Computed values

| compound | case | theory | remark | ΔE vs. polar Pca21 film [meV per formula unit] |
|---|---|---|---|---|
| tetragonal (P42/nmc) HfO2 with Sr on 6.25% of the cation sites and compensating vacancies on 3.12% of the O sites | clamped to the polar phase's (001) plane at 0% biaxial strain, in its own lowest orientation, one quasi-random Hf30Sr2O62 cell | DFT-PBEsol | the same calculation in r2SCAN+rVV10 missed its lab check; the tetragonal cell is distorted, and is tetragonal only on average | -1.2 |